{"formula": "reaction of aqueous HF2⁻ with Si(SiH3)3-Cl (a cluster model of Si after halogen etching) that breaks the Si-Cl bond", "case": "with 4 extra explicit water molecules and 1 M etchant, via an associative route", "xc": "ωB97M-V/C-PCM//B3LYP-D4", "remark": "this method missed its lab check", "relative Gibbs energy of the pre-reactive complex (25 °C, separated reactants as zero) [kJ mol⁻¹]": 20.2, "ΔGIM relative to the sum of the isolated reactants (adduct intermediate, T = 25 °C) [kJ mol⁻¹]": -20.7, "free energy of the product complex with respect to the isolated reactants at 25 °C [kJ mol⁻¹]": -29.8}
{"formula": "baddeleyite-type HfO2", "case": "Zr atom occupying a Hf lattice site complexed with a Ba atom occupying a Hf lattice site (Zr_Hf–Ba_Hf), charge -2, atom: O with 1 Zr at 1.93 Å, 1 Hf at 2.05 Å and 1 Ba at 2.40 Å, 1.9 Å from the defect", "xc": "r²SCAN ΔSCF", "remark": "such values missed their lab check", "oxygen 1s core-electron binding energy minus its value at the same site in the defect-free lattice [eV]": -1.04, "O 1s binding energy minus its site-averaged value in the defect-free lattice [eV]": -1.28, "O 1s initial-state CLS vs. the equivalent site in defect-free bulk [eV]": -0.94, "final-state term of the O 1s CLS (referenced to the equivalent site in the defect-free bulk) [eV]": -0.10}
{"formula": "amorphous InZnO_x (In/Zn = 1/3)", "case": "In atom (neighbours O at 2.08, 2.15, 2.24 and 2.31 Å; H at 1.76 Å; nearest metal Zn at 2.95 Å; 1.76 Å from the defect) at interstitial H (charge -1; as H on metal; nearest metals In at 1.8 Å, Zn at 2.5 Å, Zn at 2.6 Å, Zn at 2.7 Å and Zn at 3.2 Å)", "xc": "DFT-r2SCAN", "remark": "not checked against measurements; a learned potential made the glass; usually not the lowest form at this charge; without the cell's charged background, about 0.2 eV higher per unit of positive charge; with the core hole its sign may differ", "In 1s BE shift (initial state only) vs. mean In BE of the defect-free film [eV]": -0.14, "initial-state In 1s core-level binding energy shift relative to the same atom in the defect-free structure [eV]": -0.30}
{"formula": "Mo substituting for Si at the coincidence interface of Si-terminated CoSi2(111) with N-terminated WC-type TaN(0001)", "case": "one solute atom per 0.86 nm², matched at 7:12 surface cells, rotated by 10.9°, TaN strained by -2.2% and -2.2%", "xc": "RPBE", "remark": "the same calculation in r2SCAN missed its lab check; an idealized interface, with no sites tried inside the TaN; a lower structure may exist; the clean interface may be only metastable; the conductor would break within itself first; the fracture surfaces are metastable", "ΔW_sep per solute atom (Rice-Wang), solute on the CoSi2 fracture surface, negative for embrittlement [eV]": 0.52}
{"formula": "WSi2 (tungsten silicide)", "sg": "I4/mmm, #139", "case": "Ga diffusion via vacancies, occupying the Si lattice site, associated with a missing Si atom", "xc": "optB86b-vdW on r²SCAN geometries", "remark": "the same calculation in r2SCAN missed its lab check; may not be converged with the cell's size", "Ea for diffusion at constant cv [eV]": 0.77}
{"formula": "gas-phase silyl group transfer between HfI4 and SiH2Cl2 producing Hf(SiHCl2)I3 and HI", "xc": "CCSD(T)//ωB97X-D3(BJ)", "remark": "not checked against measurements; an atom bridges the metal and another atom in the product", "ΔH_rxn at 298 K [kJ mol⁻¹]": 182.1}
{"formula": "individual W adatom on Ir(111) at +3% (tensile) in-plane biaxial strain", "xc": "RPBE", "remark": "the same calculation in r2SCAN+rVV10 missed its lab check on metal adatoms", "adatom adsorption energy, E_ads = E(slab+atom) − E(slab) − E(atom) [eV]": -6.699}
{"formula": "h-BN", "sg": "P63/mmc", "case": "C on B's site next to Mg on B's site, at the measured lattice, charge -1, spin 1/2, about C1 symmetry, nucleus: Mg with 4 N at 1.88 to 2.23 Å, part of the defect, 2.75 Å from the atom with the most spin", "xc": "PBEsol on HSE06 geometries", "remark": "this charge is never the stable one; the isotropic part lacks core polarization", "isotropic hyperfine constant a(²⁵Mg) [MHz]": -5.72, "²⁵Mg axial hyperfine parameter b (A∥ = a + 2b) [MHz]": -0.59}
{"formula": "amorphous phase of InGaZnO4", "case": "reaction Ga-O + NH3 → Ga-NH2 + H-O of one molecule with one Ga-O bond, averaged over 3 representative bonds", "xc": "rev-vdW-DF2 on r²SCAN+rVV10 geometries", "remark": "the same calculation in r2SCAN+rVV10 missed its lab check on reaction energies; a learned potential made the glass; the search is unsure in glasses with a metal; at some sites the attacked bond doesn't fully break; at some sites it includes a lasting rearrangement of the glass", "energy of the product minus that of the free molecule plus the empty glass [eV]": 2.03}
{"formula": "4H-SiC", "sg": "P63mc, #186", "case": "Pt interstitial defect (Pt_i), 4H phase, neutral defects at a density of 1×10^20 cm^-3, orientationally averaged", "xc": "PBEsol (partly with r²SCAN force constants) + T-matrix and Boltzmann transport", "remark": "the same calculation in r2SCAN missed its lab check; from a small supercell, whose images affect the defect strongly", "relative decrease in lattice thermal conductivity κL at 300 K [%]": 79, "excess thermal resistivity at 300 K [m K/kW]": 8.6}
{"formula": "amorphous In-Ga-Zn-O (In:Ga:Zn = 3:1:2)", "case": "In atom (bonded to 6 O; 3.91 Å from the defect) at two interstitial H from a split H2 (charge 0; as one H on metal and a hydroxyl; the metals nearest to either H are Zn at 1.6 Å, Zn at 1.9 Å, Ga at 2.3 Å, Zn at 2.5 Å and In at 2.7 Å)", "xc": "DFT-r2SCAN", "remark": "such values missed their lab check, which had only other elements; a learned potential made the glass; includes a lasting rearrangement of the glass", "¹¹⁵In quadrupole coupling C_Q (eQV_zz/h) [MHz]": 177, "EFG tensor asymmetry": 0.71}
{"formula": "a single Mn adatom on Pt(111) under 3% of biaxial compression", "xc": "r²SCAN+rVV10", "remark": "this method missed its lab check on metal adatoms; the program warned about an electronic state", "adatom adsorption energy, E_ads = E(slab+atom) − E(slab) − E(atom) [eV]": -4.188}
{"formula": "HfO2:Er (Pca2₁, 6.25% cation-site substitution, 1.56% of O sites vacant for charge balance)", "case": "lattice-matched to the polar phase's (001) plane under -2% biaxial strain, own minimum-energy orientation, cation disorder from a single Hf30Er2O63 SQS", "xc": "r²SCAN+rVV10", "mean Bader net atomic charge on erbium [e]": 2.20, "mean Bader net atomic charge on hafnium [e]": 2.73, "mean Bader net atomic charge on oxygen [e]": -1.37}
{"formula": "transition state in the aqueous oxidation of the Si-Ge bond of SiH3-GeH3 (a cluster model of SiGe) by H2O2 with HCl", "case": "3 further explicit waters, etchant at 1 mol/L, its parts already together, one-step oxidation; at this point: Si-O forms, Ge-O forms, Si-Ge breaks, O-O breaks and 2 H transfers", "xc": "ωB97M-V/SMD//B3LYP-D4", "Wiberg bond index (WBI) for the Si-Ge bond to the departing group": 0.81, "IAO charge on the central Si atom [e]": 0.61, "IAO charge q(Ge) of the leaving atom [e]": 0.18, "Wiberg index of the developing Si···O bond": 0.35}
{"formula": "gaseous SiH3(nBu)", "case": "name: butylsilane", "xc": "G0W0@ωB97X-D3(BJ)//ωB97X-D3(BJ)", "ionization energy of occupied level 7, counted from the highest, degenerate levels grouped [eV]": 13.9, "ionization energy of occupied level 8, counted from the highest, degenerate levels grouped [eV]": 14.9, "ionization energy of occupied level 9, counted from the highest, degenerate levels grouped [eV]": 16.3, "ionization energy of occupied level 10, counted from the highest, degenerate levels grouped [eV]": 17.6, "ionization energy of occupied level 11, counted from the highest, degenerate levels grouped [eV]": 19.5}
{"formula": "restructured amorphous SiO2 surface bearing free OH groups following uptake of 5.5 HCl per nm²", "case": "removal of one surface atom as H2O(g), in-plane supercell area: 1.45 nm2", "xc": "rev-vdW-DF2//r²SCAN+rVV10", "remark": "not checked against measurements; a rebuilt layer, which a real surface needn't reach; an upper bound; one patch of a glass that a learned potential made", "minimum removal energy over the sites sampled, any ligands coming from the surface [eV]": 1.00}